DFT results

## orthorhombic GaSc3O (space group Pmmm)
GGA-PBEsol results
average volume per atom: 16.3 A^3/atom

## Sm2NiSnO6 (space group P4/mmm)
GGA-PBEsol results
average volume per atom: 12.0 A^3/atom

## trigonal Cs2TeO3 (space group P321)
OFR2 results
average volume per atom: 25.7 A^3/atom

## orthorhombic ZnMg5 (space group Amm2), under biaxial strain of +1% in the (100) plane
GGA-PBEsol results
average volume per atom: 21.0 A^3/atom

## tetragonal V2TiCN2 (space group I4/mmm)
GGA-PBEsol results
average volume per atom: 8.9 A^3/atom

## orthorhombic CdAu2SiS4 (space group Pmn2_1)
PET-OMat-S (machine-learned potential) results
average volume per atom: 24.4 A^3/atom

## tetragonal MnTlOSe (space group P4/nmm)
GGA-PBEsol results
average volume per atom: 20.7 A^3/atom

## rhombohedral GaIn3Te2Se2 (space group R3m)
HSE06+D3 results
average volume per atom: 32.0 A^3/atom